Computed values

crystal & system & theory & remark & result \\
\hline
a-InGaZnO$_4$ & O atom (of a hydroxyl; neighbours Ga at 1.93 Å (which has 4 O), Ga at 1.95 Å (5 O); H at 0.978 Å; 0.98 Å from the defect) at interstitial H (charge +1; as a hydroxyl; nearest metals Ga at 2.4 Å, Ga at 2.5 Å, Zn at 2.7 Å, Ga at 3.0 Å and Ga at 3.1 Å), spectral broadening 1 eV, measured ZnO peak used as the energy calibration standard & r²SCAN with a full core hole & not checked against measurements; a learned potential made the glass & peak absorption cross section at the oxygen K edge (1st peak out of 2) 1.75 Mb; absolute height of the 2nd of 2 peaks in the oxygen K-edge absorption spectrum 1.39 Mb \\
non-crystalline In–Ga–Zn oxide with [In]:[Ga]:[Zn] = 1:3:2 & O atom (neighbours Ga at 1.88 Å (which has 4 O), Ga at 1.93 Å (5 O), Zn at 1.93 Å (4 O)), pristine structure from quench run 1, 1 eV line broadening, absolute energy scale set by the measured peak of ZnO & r²SCAN with a full core hole & not checked against measurements; a learned potential made the glass & height of the only peak in the O K-edge absorption cross-section 1.45 Mb \\
non-crystalline In–Ga–Zn oxide with [In]:[Ga]:[Zn] = 2:1:2 & O atom (neighbours Ga at 1.87 Å (which has 4 O), Zn at 1.94 Å (4 O), Zn at 2.06 Å (4 O), Zn at 2.09 Å (4 O)), sample from quench run 4, no defects, structurally rearranged to lower energy, line broadening of 1 eV, absolute energy scale set by the measured peak of ZnO & LAK with a full core hole on r²SCAN geometries & not checked against measurements; a learned potential made the glass & peak absorption cross section at the oxygen K edge (1st peak out of 3) 1.22 Mb; absolute height of the 2nd of 3 peaks in the oxygen K-edge absorption spectrum 1.09 Mb; O K-edge absorption cross section at the 3rd of 3 peaks 0.47 Mb \\
amorphous In-Zn oxide (In:Zn = 1:3) & O atom (neighbours Zn at 1.95 Å (which has 4 O), Zn at 2.00 Å (4 O), Zn at 2.03 Å (4 O), Zn at 2.10 Å (4 O)), defect-free, quenched sample 4, 1 eV broadening, energy scale calibrated to ZnO's measured peak & r²SCAN with half a core hole & not checked against measurements; a learned potential made the glass & peak absorption cross section at the oxygen K edge (1st peak out of 2) 1.47 Mb; absolute height of the 2nd of 2 peaks in the oxygen K-edge absorption spectrum 0.79 Mb \\
non-crystalline In–Ga–Zn oxide with [In]:[Ga]:[Zn] = 1:1:4 & O atom (neighbours Ga at 1.82 Å (which has 4 O), Zn at 1.97 Å (4 O), In at 2.08 Å (6 O)), pristine structure from quench run 4, 1 eV line broadening, absolute energy scale set by the measured peak of ZnO & r²SCAN with a full core hole & not checked against measurements; a learned potential made the glass & peak absorption cross section at the oxygen K edge (1st peak out of 4) 0.96 Mb; absolute height of the 2nd of 4 peaks in the oxygen K-edge absorption spectrum 0.90 Mb; O K-edge absorption cross section at the 3rd of 4 peaks 0.51 Mb; absolute height of the 4th of 4 oxygen K-edge XAS peaks 0.41 Mb \\
non-crystalline In–Ga–Zn oxide with [In]:[Ga]:[Zn] = 3:1:2 & O atom (neighbours Zn at 2.02 Å (which has 4 O), Ga at 2.10 Å (5 O), In at 2.22 Å (6 O), In at 2.24 Å (6 O)), pristine structure from quench run 2, 1 eV line broadening, absolute energy scale set by the measured peak of ZnO & r²SCAN with half a core hole & not checked against measurements; a learned potential made the glass & peak absorption cross section at the oxygen K edge (1st peak out of 3) 1.00 Mb; absolute height of the 2nd of 3 peaks in the oxygen K-edge absorption spectrum 1.04 Mb; O K-edge absorption cross section at the 3rd of 3 peaks 0.91 Mb \\
non-crystalline In–Ga–Zn oxide with [In]:[Ga]:[Zn] = 1:3:6 & mean spectrum of 8 random O atoms, pristine structure from quench run 3, 1 eV line broadening, absolute energy scale set by the measured peak of ZnO & r²SCAN with half a core hole & not checked against measurements; a learned potential made the glass & peak absorption cross section at the oxygen K edge (1st peak out of 2) 1.07 Mb; absolute height of the 2nd of 2 peaks in the oxygen K-edge absorption spectrum 1.07 Mb \\
non-crystalline In–Ga–Zn oxide with [In]:[Ga]:[Zn] = 1:1:2 & O atom (neighbours Ga at 1.80 Å (which has 4 O), Ga at 1.84 Å (4 O), Zn at 2.07 Å (4 O)), pristine structure from quench run 2, 1 eV line broadening, absolute energy scale set by the measured peak of ZnO & LAK with a full core hole on r²SCAN geometries & not checked against measurements; a learned potential made the glass & peak absorption cross section at the oxygen K edge (1st peak out of 2) 1.20 Mb; absolute height of the 2nd of 2 peaks in the oxygen K-edge absorption spectrum 0.65 Mb \\
non-crystalline In–Ga–Zn oxide with [In]:[Ga]:[Zn] = 5:1:6 & O atom (neighbours Zn at 1.96 Å (which has 3 O), Zn at 1.97 Å (4 O), In at 2.11 Å (5 O), In at 2.16 Å (5 O); 2.71 Å from the defect) at an O vacancy (charge 0; the missing O was bonded to 2 In and 2 Zn; nearest metals Zn at 1.7 Å, In at 1.8 Å, In at 2.0 Å, Zn at 2.4 Å and Zn at 3.1 Å), spectral broadening 1 eV, measured ZnO peak used as the energy calibration standard & r²SCAN with a full core hole & not checked against measurements; a learned potential made the glass & peak absorption cross section at the oxygen K edge (1st peak out of 4) 1.08 Mb; absolute height of the 2nd of 4 peaks in the oxygen K-edge absorption spectrum 0.96 Mb; O K-edge absorption cross section at the 3rd of 4 peaks 0.49 Mb; absolute height of the 4th of 4 oxygen K-edge XAS peaks 0.38 Mb \\
amorphous indium gallium oxide with an atomic In:Ga ratio of 1:1 & O atom (of a hydroxyl; neighbours Ga at 1.93 Å (which has 5 O), In at 2.12 Å (5 O); H at 0.993 Å; 0.99 Å from the defect) at interstitial H (charge +1; as a hydroxyl; nearest metals Ga at 2.4 Å, In at 2.6 Å, In at 2.6 Å, In at 2.9 Å and In at 3.2 Å), spectral broadening 1 eV, measured ZnO peak used as the energy calibration standard & r²SCAN with half a core hole & not checked against measurements; a learned potential made the glass & peak absorption cross section at the oxygen K edge (1st peak out of 2) 1.69 Mb; absolute height of the 2nd of 2 peaks in the oxygen K-edge absorption spectrum 0.49 Mb \\
amorphous In-Ga-Zn oxide (In:Ga:Zn = 1:2:1) & O atom (neighbours Zn at 1.92 Å (which has 4 O), Ga at 1.95 Å (5 O), In at 2.19 Å (5 O), In at 2.22 Å (6 O)), defect-free, quenched sample 3, 1 eV broadening, energy scale calibrated to ZnO's measured peak & r²SCAN with a full core hole & not checked against measurements; a learned potential made the glass & peak absorption cross section at the oxygen K edge (1st peak out of 2) 1.08 Mb; absolute height of the 2nd of 2 peaks in the oxygen K-edge absorption spectrum 0.88 Mb \\
a-In$_2$O$_3$ & O atom (neighbours In at 2.03 Å (which has 5 O), In at 2.19 Å (6 O), In at 2.21 Å (6 O), In at 2.22 Å (5 O); 2.58 Å from the defect) at an O vacancy (charge +2; the missing O was bonded to 4 In; nearest metals In at 1.9 Å, In at 2.3 Å, In at 2.6 Å, In at 2.8 Å and In at 3.0 Å), spectral broadening 1 eV, measured ZnO peak used as the energy calibration standard & r²SCAN with half a core hole & not checked against measurements; a learned potential made the glass & peak absorption cross section at the oxygen K edge (1st peak out of 3) 1.08 Mb; absolute height of the 2nd of 3 peaks in the oxygen K-edge absorption spectrum 1.18 Mb; O K-edge absorption cross section at the 3rd of 3 peaks 0.73 Mb \\